compound; space group; system; theory; remark; result
AlH3(N(CH3)3)/Mo(110) precovered with F at a density of 10.7 nm⁻²; -; 1.12 nm² cell; optB88-vdW//rev-vdW-DF2; "the same calculation in rev-vdW-DF2 missed its lab check on clean surfaces; the layer rearranges into a higher form than its reference, and a lower one may exist; an adsorbed state may be short-lived; it may split as it lands; the layer has a lower arrangement that the search missed"; adsorption energy penalty vs. the clean surface (positive = weaker binding) 0.18 eV
a shorted capacitor of polar (Pca21) Hf0.5Zr0.5O2 (001) between W(110) electrodes; -; 8 cation planes thick, ordered alloy, bcc W strained to fit the film, abrupt single-domain model, polarization counted from cubic fluorite, with 1/2 F added for each outermost cation at its top interface, at the top electrode; PBEsol with a finer k-mesh on r2SCAN+rVV10 geometries; "the same calculation in r2SCAN+rVV10 missed its lab check; includes any change in the interface's bonding"; change in electron Schottky barrier height on polarization reversal (P away from minus toward the electrode) -0.74 eV
AlN(0001), with three F for every four top Al atoms; -; recoil ejection of AlF from the surface, kick along the outward normal to the group AlF as a whole with ligands that it shared with its neighbours, which has 3 Al-N and 1 F-Al bonds to the surface and whose Al lies 1.81 Å below the highest atom, 1.00 nm² cell at 0 K, one trajectory after a recoil of 13.7 eV, the departing fragment being the kicked atoms with any ligands that hung on them, less any that have broken away; r2SCAN molecular dynamics; -; "Δz_frag at t = 104.63 fs 3.53 Å; Δz_frag at t = 127.31 fs 4.01 Å; Δz_frag at t = 163.78 fs 4.50 Å"
cubic InAs; F-43m; Sn_{As}, charge +1, 2 unpaired electrons, no free-carrier scattering, 1e20 defects/cm³; HSE06 (partly with r2SCAN force constants) + T-matrix and Boltzmann transport; "the same calculation in r2SCAN missed its lab check on dopants that give free carriers; the defect's scattering is probably a little low; leaves out scattering by the defect's spin or reorientation; rough, as its electronic state depends on the k-points"; "relative reduction in κph (300 K) 53 %; thermal resistivity increment ΔW (300 K) 42 m K/kW"
lone Cu adatom at a square-microfaceted A step on Zn(0001); -; -; transition-state theory on RPBE with r2SCAN+rVV10's prefactor; "the same calculation in r2SCAN+rVV10 missed its lab check on barriers; the adatom is metastable, as it's lower once it enters or rearranges the surface; only a scale, as the barrier is under 3 kT"; "hop frequency per pathway on the terrace at 25 °C 1.4e+12 s⁻¹; hop frequency per pathway on the terrace at 100 °C 1.6e+12 s⁻¹; hop frequency per pathway on the terrace at 250 °C 1.8e+12 s⁻¹; hop frequency per pathway on the terrace at 400 °C 1.9e+12 s⁻¹"
Ru; P63/mmc; pair of substitutional copper (replacing ruthenium) and interstitial hydrogen atoms, 96-site supercell, 4.27 Å apart, sharing 1 host neighbour, H beside 6 Ru; r2SCAN meta-GGA; not checked against measurements; binding energy Eb (positive values indicate an attractive interaction) -0.005 eV
beta-Si3N4; -; nearest-neighbor V_{N}–Hf_{Si} pair, on the N site with 3 Si neighbours at a mean 1.73 Å, net spin 1 μB at charge +2 and 0 μB at charge +1; r2SCAN meta-GGA; "one charge is never the lowest (negative U); one vibration describes it poorly; one charge would lose its carrier to a band; from an extrapolated curve; such barriers missed their lab check, and real ones can be far lower"; Marcus-theory energy barrier to hole capture, initial charge +1 0.60 eV
MoOBr* → MoBr* + O* on the Mo/Si-terminated (110) surface of tetragonal MoSi2; -; -; harmonic transition-state theory on optB88-vdW//rev-vdW-DF2; "the same calculation in rev-vdW-DF2 missed its lab check on barriers; the saddle has no imaginary mode on a rigid slab"; "log10 of the rate constant of the forward reaction in s⁻¹ at 200 °C 0.2; log10 of the rate constant of the forward reaction in s⁻¹ at 300 °C 2.4; log10 of the rate constant of the forward reaction in s⁻¹ at 400 °C 3.9; common logarithm of the rate constant of the back reaction in s⁻¹ per site, at 300 °C and unit coverages 8.5"
silicon (100) surface (2×1) whose dimers each carry one hydrogen atom and one OH group, with all the groups on the same side of the row; -; "Sn atom (in C6H18N3Sn; bonded to 3 N, and to O of the surface) of the adsorbed product of the step O-H* + Sn(NMe2)4 → O-Sn(NMe2)3* + HNMe2, coverage 0.85 per nm²"; r2SCAN+rVV10; "the surface is metastable, as it has a lower form; the product may have lower forms"; "minimum bond distance r_min(Sn–N) 2.00 Å; maximum bond distance r_max(Sn–N) 2.07 Å; Sn–O(surf) bond length 1.96 Å; height above the topmost non-hydrogen atom of the adsorbate-free surface 1.8 Å"
HfOF2 in the amorphous phase; -; ligand transfer F* + Al(CH3)3 → CH3* + AlF(CH3)2, which hands CH3 to a top Hf atom (originally bonded to 6 F), 1.39 nm² cell; ωB97M-V//r2SCAN+rVV10; "not checked against measurements; one site of one small amorphous model"; "relative energy of the most stable bound configuration found, referenced to the separated reactants -2.19 eV; ΔE_rxn from the most strongly bound state found to the separated products 2.38 eV"
Sr,Mo-codoped polar orthorhombic HfO2 (Pca2₁) with 3.12% Sr and 3.12% Mo on the cation sites; -; stress-free, one quasi-random Hf30SrMoO64 cell, uniform polarization reversal through the tetragonal structure; r2SCAN+rVV10; -; "transition-state cell volume normalised by the number of cation sites 33.73 Å3; computed band gap (at the transition state) 2.46 eV"
Zn2SnO4 (P4122) with 12.5% of the Sn sites occupied by Sb (1.5×10²¹ cm⁻³); -; periodic array of neutral dopants, at the undoped r2SCAN lattice, no spin-orbit coupling; LAK on r2SCAN geometries; the same calculation in HSE06 missed its lab check; "electron optical effective mass 0.466 m0; bare plasma energy 2.14 eV"
Ti2AlC; P63/mmc; vacancy-assisted bismuth migration, on Al's site, paired with a vacancy of Al; RPBE on r2SCAN geometries; "the same calculation in r2SCAN missed its lab check; diffusion in real samples may be far faster"; equilibrium-vacancy diffusion activation energy with μ_Al set to bulk Al 3.34 eV
TiSi2; Cmcm; I_{i}, most stable site, I takes a site of Si and pushes that atom out, I next to 6 Ti and 9 Si, host Si displaced off the lattice sites, I taken from HI with release of H2; RPBE on rescaled r2SCAN geometries; "not checked against measurements; the lowest interstitial has a host atom off its site, which may take a high barrier to reach; the small cell strains the interstitial, raising its energy"; "solution energy E_sol excluding zero-point energy 8.54 eV; E_sol incl. r2SCAN ZPE 8.56 eV"
SiO2(101) (α-cristobalite, single SiOH: 4.9 nm⁻²); -; "O atom (in C13H17O4Zr; bonded to C and Zr; accepting 2 H bonds from O) of the adsorbed product of the step O-Zr(MeCp)2(OMe)* + O3 → O-Zr(MeCp)(OMe)(MeCpO3)* (earlier: Zr(MeCp)2Me(OMe) binds at O-H and loses Me as CH4), coverage 0.61 per nm²"; HSE06 ΔSCF on r2SCAN+rVV10 geometries; "its lab check passed, but had no case like this; the product may have lower forms"; "O 1s core-level binding energy (CLBE, from the surface's pre-adsorption vacuum level, aligned to one measured peak) 537.73 eV; O 1s core-level shift with respect to the substrate line -0.22 eV"
a-GaZnO (Ga:Zn = 1:2); -; "Zn atom (bonded to 5 O; to 4 O without the defect; 3.74 Å from the defect) at interstitial H (charge -1; as H on metal; nearest metals Zn at 1.6 Å, Zn at 1.7 Å, Zn at 2.0 Å, Zn at 2.7 Å and Zn at 3.4 Å)"; LAK on r2SCAN geometries; "such values missed their lab check; a learned potential made the glass; usually not the lowest form at this charge"; ⁶⁷Zn quadrupole coupling constant (C_Q) 10.4 MHz